Computed values

## Pd13Si2 (P-1, no. 2), hydrogen at an interstitial site (H_i)
r2SCAN meta-GGA results
binding energy of one added H atom: 0.24 eV
volume that one added H atom takes up: 3.1 Å³
change of the cell's net moment with one H atom added: 0.00 μB

## PdAu17In36 (P4/mmm, no. 123), hydrogen at an interstitial site (H_i)
r2SCAN meta-GGA results
binding energy of one added H atom: -0.73 eV
volume that one added H atom takes up: 2.2 Å³
change of the cell's net moment with one H atom added: 0.00 μB

## TiGaAl2 (I4/mmm, no. 139), hydrogen at an interstitial site (H_i)
r2SCAN meta-GGA results
binding energy of one added H atom: -0.12 eV
volume that one added H atom takes up: 1.3 Å³
change of the cell's net moment with one H atom added: 0.00 μB

## BeGa2SnAs4 (I-4, no. 82), hydrogen at an interstitial site (H_i)
r2SCAN meta-GGA results
remark: sensitive to the k-mesh, may include the filling of a band
binding energy of one added H atom: -1.86 eV

## Sc3Ti2Pt3 (P63/mcm), interstitial H
r2SCAN meta-GGA results
binding energy of one added H atom: 1.06 eV
volume that one added H atom takes up: -3.4 Å³

## Zr32N43 (C2/m), interstitial H
r2SCAN meta-GGA results
binding energy of one added H atom: 1.43 eV
volume that one added H atom takes up: 3.1 Å³
change of the cell's net moment with one H atom added: 0.00 μB

## Ir2Al2Si (P-3m1, no. 164), hydrogen at an interstitial site (H_i)
r2SCAN meta-GGA results
binding energy of one added H atom: -0.20 eV
volume that one added H atom takes up: 2.0 Å³
change of the cell's net moment with one H atom added: 0.00 μB

## Ta2NbC3 (I4/mmm, no. 139), hydrogen at an interstitial site (H_i)
r2SCAN meta-GGA results
binding energy of one added H atom: -2.00 eV
volume that one added H atom takes up: 3.3 Å³
change of the cell's net moment with one H atom added: 0.00 μB

## Sc12Ti12Ta8C31 (Pm-3m, no. 221), hydrogen at an interstitial site (H_i)
r2SCAN meta-GGA results
binding energy of one added H atom: 1.53 eV
volume that one added H atom takes up: -0.6 Å³
change of the cell's net moment with one H atom added: -0.94 μB

## Lu5Pd2Cu2 (I4/mmm, no. 139), hydrogen at an interstitial site (H_i)
r2SCAN meta-GGA results
remark: in a cell of 18 atoms
binding energy of one added H atom: 1.17 eV
volume that one added H atom takes up: -1.1 Å³

## LiZr2TaN4 (P4/mmm, no. 123), hydrogen at an interstitial site (H_i)
r2SCAN meta-GGA results
binding energy of one added H atom: -0.72 eV
volume that one added H atom takes up: 3.4 Å³
change of the cell's net moment with one H atom added: 0.00 μB

## W31N48 (C2, no. 5), hydrogen at an interstitial site (H_i)
r2SCAN meta-GGA results
binding energy of one added H atom: 1.22 eV
volume that one added H atom takes up: 1.9 Å³
change of the cell's net moment with one H atom added: -1.23 μB

## BeSiP2 (Pna21, no. 33), hydrogen at an interstitial site (H_i)
r2SCAN meta-GGA results
binding energy of one added H atom: -1.90 eV
volume that one added H atom takes up: 7.4 Å³
change of the cell's net moment with one H atom added: 0.00 μB

## ZrZn3 (P63/mmc, no. 194), hydrogen at an interstitial site (H_i)
r2SCAN meta-GGA results
binding energy of one added H atom: -0.09 eV
volume that one added H atom takes up: 1.4 Å³
change of the cell's net moment with one H atom added: 0.00 μB

## SrB12O19 (Pmn21, no. 31), hydrogen at an interstitial site (H_i)
r2SCAN meta-GGA results
binding energy of one added H atom: -3.19 eV
volume that one added H atom takes up: 6.1 Å³
change of the cell's net moment with one H atom added: 1 μB

## W9Tc11Zn3Si37 (P4), interstitial H
r2SCAN meta-GGA results
binding energy of one added H atom: -1.55 eV
volume that one added H atom takes up: 4.3 Å³
change of the cell's net moment with one H atom added: 0.00 μB